First-principles data

Bi2CeLaNi2 in P-4m2; PET-OMat-S (machine-learned potential); energy of mixing from LaNiBi and CeNiBi in the F-43m structure: -7.206 meV/atom